First-principles data

| compound | space group | functional | net spin moment [μB/atom] |
|---|---|---|---|
| Ru2ThB2 | Fddd | r2SCAN meta-GGA | 0.00 |
| Rh2SbTe2 | P63/mmc | r2SCAN meta-GGA | 0.00 |
| BiRhS | Pca21 | r²SCAN+D4 | 0.00 |
| CuPdLi | Cmmm | r2SCAN meta-GGA | 0.00 |
| Zn4RbAs3 | P4/mmm | r2SCAN meta-GGA | 0.00 |
| SnLu4CN2 | P3m1 | DFT (PBE) | 0.00 |
| Pd2Sr2N | Pmmm | r2SCAN meta-GGA | 0.03 |
| La3GaO6 | Cmc21 | r2SCAN meta-GGA | 0.00 |
| Pd3La | I4/mmm | r2SCAN meta-GGA | 0.00 |
| AlInO2 | R32 | r2SCAN meta-GGA | 0.00 |
| Ca2Sn | Pnma | r2SCAN meta-GGA | 0.00 |
| Zn2AuRh | P4/mmm | r2SCAN meta-GGA | 0.00 |